amorphous phase of In-Ga-Zn-O with 3:1:1 cation stoichiometry, O atom (bonded to 3 In and 1 Ga; 2.59 Å from the defect) at an O vacancy with one H 2.8 Å away (charge -1; as H on metal; the missing O was bonded to 3 In and 1 Ga; the metals nearest to the vacant site are Ga at 1.4 Å, In at 2.0 Å, In at 2.5 Å, In at 3.6 Å and Ga at 3.9 Å) by HSE06 on r²SCAN geometries (remark: such values missed their lab check; a learned potential made the glass; metals trap two of the electrons, and in HSE06 such forms are almost never as stable as charge +1) => ¹⁷O quadrupolar coupling constant C_Q 2.93 MHz
the aqueous cleavage of the Si-N bond of SiF3-NHSiH3 (a cluster model of silicon nitride) by H3PO4 with H3O⁺, 3 further explicit waters, etchant at 1 mol/L, its parts already together, associative path by r²SCAN-D4/SMD//B3LYP-D4 (remark: this method missed its lab check; the change with temperature is unreliable; ωB97M-V's Si-N barriers are far below those from measured etch rates) => decadic logarithm of the Eyring–Polanyi rate per bond in s⁻¹ at 160 °C with the pre-formed etchant complex at 1 mol dm⁻³ 5.3
wurtzite ZnO with Cd on 8.33% of the cation sites, (0001) film at +3% biaxial strain, one quasi-random Zn44Cd4O48 cell by DFT (LDA) (remark: not checked against measurements) => v_L along c at constant D 5.76 km s⁻¹
cubic boron arsenide, C-vacancy pair (CAs–VB), lowest-energy configuration for each charge state by hybrid DFT (HSE06) (remark: not checked against measurements) => V_rel (q = 0) -12.5 Å^3, strain derivative of the formation energy in charge state 0 under tensile biaxial strain in the (001) plane 173 meV/%, strain derivative of the defect formation energy for uniaxial stress along [110] (tensile strain positive), charge state 0, minimum over defect orientations 42 meV/%, highest slope of formation energy vs. tensile strain among defect orientations, uniaxial stress along [110], charge 0 127 meV/%
bare Cu(111) surface, C atom (bonded to O and Co, and to Cu of the surface; one of 2 alike) of intact adsorbed Co(CO)3(NO), adsorbate coverage of 1.14 per nm² by PBEsol ΔSCF on r²SCAN+rVV10 geometries (remark: its lab check passed, but had no case like this) => C 1s BE (vs. E_F, one-point calibration to experiment) 286.16 eV
GaAs (gallium arsenide), Ir in an interstitial position (Ir_i), in the q = -1 charge state by DFT (r2SCAN) => Bader charge of one As atom 3.6 Å from the defect center (higher value of the 2 types at that distance) -0.57 e, Bader charge on a single As atom at 3.7 Å from the defect centre -0.60 e, mean Bader charge on 2 Ga atoms at 5.5 Å from the defect centre 0.67 e, Bader charge on a single Ga atom at 5.6 Å from the defect centre 0.67 e, Bader charge on a single As atom at 5.8 Å from the defect centre -0.66 e
WO3 (tungsten trioxide) (P21/c, No. 14), Pt substituting for W (PtW) by r²SCAN with HSE06 band edges (remark: spin-orbit coupling matters here, and is left out; less sure for a partly filled d or f shell; a charge may not be stable; the host's gap is unsure) => (-/0) thermodynamic transition level above the valence band edge 1.17 eV, (-/0) thermodynamic transition level below the conduction band edge 1.93 eV
reaction NiCp2* → Ni(Cp)* + (Cp)* on Ni(111) by harmonic transition-state theory on rev-vdW-DF2 (remark: this method missed its lab check on barriers; the path may rise further; only an estimate, as no saddle converged) => log₁₀ of the forward rate constant k_f (s⁻¹) at 200 °C 7.1, log₁₀ of the forward rate constant k_f (s⁻¹) at 300 °C 7.9, log₁₀ of the forward rate constant k_f (s⁻¹) at 400 °C 8.4, log10 of the reverse reaction rate per site in s⁻¹ at unit coverages and 300 °C -7.4, log₁₀ of the surface reaction probability per collision from the gas phase at 300 °C 0.0
amorphous In-Ga oxide (In:Ga = 1:2), O atom (bonded to 1 In and 2 Ga at 1.83 to 2.12 Å), defect-free, quenched sample 6 by HSE06 on r²SCAN geometries (remark: such values missed their lab check; a learned potential made the glass) => ¹⁷O quadrupolar coupling constant C_Q 5.03 MHz
gaseous TiF(OH)3, name: fluorotrihydroxotitanium by binary-encounter-Bethe (BEB) theory on G0W0 levels//ωB97X-D3(BJ) (remark: not checked against measurements) => Maxwellian-averaged ionization rate coefficient at an electron temperature of 2 eV 9.8e-17 m³/s, Maxwellian-averaged ionization rate coefficient at an electron temperature of 3 eV 1.1e-15 m³/s, Maxwellian-averaged ionization rate coefficient at an electron temperature of 5 eV 9.5e-15 m³/s, Maxwellian-averaged ionization rate coefficient at an electron temperature of 10 eV 5.9e-14 m³/s
reaction Ir(EtCp)(chd)* → Ir(cyclo[CH2CHCHCHCHCH])(EtCp)* + H* on Ir(211) precovered with 1.6 (EtCp) per nm², 1.82 nm² cell, chd: 1,3-cyclohexadiene by optB88-vdW//rev-vdW-DF2 (remark: the same calculation in rev-vdW-DF2 missed its lab check on clean surfaces' barriers) => E_TS relative to the gas-phase reactant -2.48 eV
amorphous phase of In-Ga-Zn-O with 2:3:1 cation stoichiometry, O atom (bonded to 2 Ga and 2 Zn; 3.40 Å from the defect) at an O vacancy (charge +2; the missing O was bonded to 2 In and 2 Zn; nearest metals In at 1.8 Å, Zn at 2.0 Å, Zn at 2.3 Å, In at 3.0 Å and Ga at 3.3 Å) by DFT (r2SCAN) (remark: not checked against measurements; a learned potential made the glass; without the cell's charged background, about 0.2 eV higher per unit of positive charge; with the core hole its sign may differ) => O 1s binding energy shift in the initial-state approximation, relative to the O mean in the pristine film 0.61 eV, initial-state ΔBE(O 1s) vs. the same atom without the defect -0.04 eV
ZnInGaO4 (indium gallium zinc oxide) (R3m, No. 160), Be substituting for Ga (BeGa), ordered structure, +1 charge state by hybrid DFT (HSE06) => Be self-force constant along the softest principal axis 10.0 eV/Å², on-site force constant of Be along the intermediate principal axis 13.5 eV/Å², on-site force constant of Be along the stiffest direction 16.1 eV/Å²
amorphous In-Zn oxide (In:Zn = 1:5), O atom (bonded to 1 In and 3 Zn; 3.98 Å from the defect) at interstitial H (charge -1; as H on metal; nearest metals In at 1.8 Å, Zn at 1.8 Å, Zn at 2.8 Å, Zn at 2.9 Å and Zn at 3.0 Å) by HSE06 on r²SCAN geometries (remark: such values missed their lab check; a learned potential made the glass; usually not the lowest form at this charge) => ¹⁷O quadrupolar coupling constant C_Q -2.50 MHz
otherwise H-covered GaN(0001), strained by −3.0% in its plane, reaction NH3(g) + CH3* → NH2* + CH4(g) (exchange with a surface group; the molecule's H atom bonds to the surface group's C atom, and the rest of the molecule stays on the surface) at a surface Ga atom, H on three top atoms in four, a neighbouring Ga bears H, 0.99 nm² cell by HSE06-D3(BJ)//r²SCAN+rVV10 (remark: not checked against measurements; includes a rearrangement after desorption) => energy cost of desorbing the gaseous product from the surface -0.22 eV
CH2C(O)CHCCCH on Rh(100) by rev-vdW-DF2 (remark: this method missed its lab check) => formation energy referenced to gas-phase CH4, H2O and H2 5.83 eV
Si-Si bond cleavage in SiH2(SiH3)-SiH3 (a cluster model of silicon) by F⁻ in aqueous solution, 1 M etchant, no further explicit water, associative path by DLPNO-CCSD(T)/CBS//B3LYP-D4 plus ωB97M-V/SMD solvation (remark: this method missed its lab check; no saddle was found, so a constrained structure stands in for it; with so few waters the separated reactants lie too high, so the etchant seems too reactive) => ΔG‡(TS1) vs. separated reactants (Si–F formation, 25 °C) 7.1 kJ mol⁻¹, Gibbs free energy of TS2 (Si–Si bond cleavage) relative to the separated reactants at 25 °C 28.3 kJ mol⁻¹
A-type lanthanum oxide, Ti substituting for La (TiLa), charge 0, spin 1/2, about Cs symmetry, nucleus: La with 7 O at 2.37 to 2.79 Å, 3.95 Å from the atom with the most spin, mean of 2 alike by hybrid DFT (HSE06) (remark: hardly checked against measurements for such a metal; the isotropic part lacks core polarization) => smallest-magnitude principal value of the HFC tensor A(¹³⁹La) -2.17 MHz, intermediate-magnitude principal value of the ¹³⁹La hyperfine tensor -2.65 MHz, lanthanum-139 principal hyperfine constant A_zz (largest in magnitude) -2.98 MHz
amorphous GaZnO_x (Ga/Zn = 1/2), Ga atom (bonded to 4 O at 1.83 to 1.92 Å), undefected host, quenched structure no. 3 by HSE06 on r²SCAN geometries (remark: such values missed their lab check; a learned potential made the glass) => nuclear quadrupole coupling constant C_Q of ⁷¹Ga 12.0 MHz
bare W(110) surface, C atom (in C8H21N2Si; bonded to 3 H and C, and to W of the surface) of reacted SiH2(NEt2)2 (split into C8H21N2Si (on W) and H (on W)), adsorbate coverage of 0.67 per nm² by r²SCAN+rVV10 (remark: other products may be lower) => shortest C–H bond length 1.09 Å, longest C–H bond length 1.14 Å, C-C bond distance 1.53 Å, C–W bond length to the surface 2.58 Å, height above the topmost non-hydrogen atom of the adsorbate-free surface 2.6 Å
SiO2(101) (α-cristobalite, 4.9 single silanols/nm²), reaction Ta-O-H* + GaMe3 → Ta-O-GaMe2* + CH4 (next cycle's ligand exchange; following O-H* + TaCl5 → O-TaCl4* + HCl and then O-TaCl4* + H2O → O-TaCl3(OH)* + HCl and then O-TaCl3(OH)* + H2O → O-TaCl2(OH)2* + HCl and then O-TaCl2(OH)2* + H2O → O-TaCl(OH)3* + HCl and then O-TaCl(OH)3* + H2O → O-Ta(OH)4* + HCl; the grafted Ta is bonded to one O and one OH of the surface), slab area 1.63 nm² per cell by r²SCAN+rVV10 => slab HOMO energy vs. vacuum before reaction -7.53 eV, slab LUMO energy relative to vacuum before the reaction step -1.79 eV
(110) ZnF2, reaction Zn(dmae)2* → Zn vacancy + Zn(dmae)2(g) (dmae = 2-dimethylaminoethoxide) at a top Zn atom (originally bonded to 5 F), 1.65 nm^2 surface supercell by RPBE//r²SCAN+rVV10 (remark: not checked against measurements; a state may be metastable) => E_des(etch product) 1.18 eV
amorphous GaZnO_x (Ga/Zn = 5/1), O atom (bonded to 3 Ga; 3.63 Å from the defect) at interstitial H (charge +1; as a hydroxyl; nearest metals Ga at 2.5 Å, Ga at 2.6 Å, Ga at 3.1 Å, Ga at 3.4 Å and Ga at 3.5 Å) by HSE06 on r²SCAN geometries (remark: such values missed their lab check; a learned potential made the glass) => ¹⁷O quadrupolar coupling constant C_Q 6.22 MHz
gas-phase dissociative ionization e⁻ + ZnH(OSiMe3) → Zn(OSiMe3) + H⁺ + 2 e⁻ by CCSD(T)//ωB97X-D3(BJ) (remark: not checked against measurements) => thermochemical onset at 0 K 17.10 eV
hydroxylated α-Al2O3(0001) termination with 15.3 μ-OH/nm², B atom (bonded to 3 O of the surface) of the adsorbed product of the step O-H* + (O)2BCl* → (O)3B* + HCl (earlier: BCl3 binds at O-H and loses Cl as HCl, then the grafted group loses Cl as HCl to another O-H), adsorbate coverage of 0.73 per nm² by HSE06 ΔSCF on r²SCAN+rVV10 geometries (remark: not checked against measurements; the product may have lower forms) => shift in B 1s core ionisation energy relative to boron attached to 3 Cl in BCl3 gas -3.85 eV
gaseous SiCl2(OMe2), name: dichloro(dimethyl ether)silicon by binary-encounter-Bethe (BEB) theory on G0W0 levels//ωB97X-D3(BJ) (remark: this method missed its lab check) => maximum total ionisation cross section by electron impact 18.4 Å²
amorphous In-Ga-Zn oxide (In:Ga:Zn = 3:2:1), O atom (bonded to 1 In and 2 Ga; 1.68 Å from the defect) at an O vacancy holding two H (charge +2; as one H on metal and a hydroxyl; the missing O was bonded to 3 In and 1 Ga; nearest metals In at 2.1 Å, In at 2.2 Å, Ga at 2.4 Å, In at 2.4 Å and Ga at 3.7 Å) by HSE06 on r²SCAN geometries (remark: such values missed their lab check; a learned potential made the glass) => ¹⁷O quadrupolar coupling constant C_Q -3.74 MHz
Ti(0001) bearing 3.4 terrace I per nm², etch step *TiI3 + *I → TiI4(g) (the Ti is an adatom, and takes I from the terrace), 1.19 nm^2 surface supercell by rev-vdW-DF2//r²SCAN+rVV10 (remark: not checked against measurements; its electronic state is in doubt; other bonds change too; r2SCAN+rVV10's magnetism here may be an artefact; the reference surface isn't in its lowest form) => desorption energy of the gaseous reaction product 6.39 eV
the aqueous cleavage of the Si-C bond of Si(OH)F2-CH3 (a cluster model of a low-k organosilicate) by F⁻ with NH4⁺, 3 further explicit waters, etchant at 1 mol/L, its parts already together, associative path by B3LYP-D4/C-PCM (remark: this method missed its lab check) => free energy rise between the two structures that determine the ωB97M-V barrier (25 °C) 178.2 kJ mol⁻¹
diffusion of the Si self-interstitial along the coincidence interface of tetragonal WSi2(110) with Ta-terminated WC-type TaN(0001), lattices matched 4:9 by surface cells, in-plane rotation 0.2°, TaN lattice strained to fit by 3.1% and 2.3% by DFT (r2SCAN) (remark: this method missed its lab check; an idealized interface) => migration barrier in the easiest direction minus the bulk's, plus the segregation energy -2.06 eV
TS of the Rh(CO)4 + HCl abstraction channel in the gas-phase reaction of Cl atoms with RhH(CO)4, S = 1/2 pathway by ωB97X-D3(BJ) => d(Rh–H) of the breaking bond 1.61 Å, Mayer bond index of the breaking Rh···H bond 0.62, bond-forming Cl···H distance 1.84 Å, forming-bond Cl-H Mayer BO 0.24
amorphous InGaO_x (In/Ga = 3/1), In atom (with a share of the trapped electrons; neighbours O at 2.15, 2.19, 2.23, 2.25 and 2.51 Å; nearest metal Ga at 2.87 Å; 5.15 Å from the defect) at interstitial H (charge -1; as a hydroxyl; nearest metals In at 2.4 Å, In at 2.6 Å, In at 2.8 Å, In at 2.8 Å and In at 3.5 Å) by r²SCAN ΔSCF (remark: not checked against measurements; a learned potential made the glass; it may ionize in a larger cell; metals trap two of the electrons, and in HSE06 such forms are almost never as stable as charge +1; includes a lasting rearrangement of the glass; without the cell's charged background, about 0.2 eV higher per unit of positive charge) => ΔBE(In 3d) relative to the In mean in the defect-free film -0.62 eV